Computed values

Crystal; Space group; Theory; ΔE_mix vs. I4mm Sr2RhH5 and I4mm Ba2RhH5 [meV atom⁻¹]
Ba3SrRh2H10 (barium strontium rhodium hydride); Pmm2, #25; GGA-PBEsol; 6.537